DFT results

With SevenNet-0 (machine-learned potential), we obtain for tetragonal HfZr2N3 in I4/mmm, No. 139 (uniaxial strain ε = -1.6% along [001]) a strain-induced change in total energy of 3.864 meV per atom and a stress along the uniaxial loading direction (positive for tension) of -6.539 GPa.

Calculations on trigonal Pt3TeSe5 in P3m1, No. 156 (under biaxial strain of +2.4% in the (0001) plane) with rev-vdW-DF2 yield a strain-induced change in total energy of 12.12 meV per atom and a mean in-plane stress σ_∥ (positive = tensile) of 3.801 GPa.

Calculations on orthorhombic NbW6 in Fmmm, No. 69 (uniaxial strain ε = +0.5% along [001]) with GFN1-xTB (tight binding) yield a strain-induced change in total energy of 0.529 meV per atom and a stress along the uniaxial loading direction (positive for tension) of 1.817 GPa.

Calculations on tetragonal Zn4SnSiO8 in I-4, No. 82 (under biaxial strain of -1.5% in the (110) plane) with DFT (r2SCAN) yield a strain-induced change in total energy of 3.133 meV per atom and a mean in-plane stress σ_∥ (positive = tensile) of -2.659 GPa.

With Stillinger-Weber (force field), we obtain for rhombohedral Cd5S3Se2 in R3m, No. 160 (under biaxial strain of +2% in the (0001) plane) a strain-induced change in total energy of 7.998 meV per atom and a mean in-plane stress σ_∥ (positive = tensile) of 2.405 GPa.

Calculations on rhombohedral SnGeSeTe in R3m, No. 160 (under biaxial strain of +1% in the (11-20) plane) with DFT (PBE) yield a strain-induced change in total energy of 1.008 meV per atom and a mean in-plane stress σ_∥ (positive = tensile) of 0.645 GPa.

Calculations on tetragonal Ga2PAs in P-4m2, No. 115 (+1% (100) biaxial strain, out-of-plane dimension fixed) with DFT (r2SCAN) yield a strain-induced change in total energy of 2.609 meV per atom and a mean in-plane stress σ_∥ (positive = tensile) of 1.905 GPa.

Calculations on B1 magnesium monoxide (+1.5% [110] uniaxial strain, lateral dimensions fixed) with CHGNet 0.3.0 (machine-learned potential) yield a strain-induced change in total energy of 1.637 meV per atom and a stress along the uniaxial loading direction (positive for tension) of 3.579 GPa.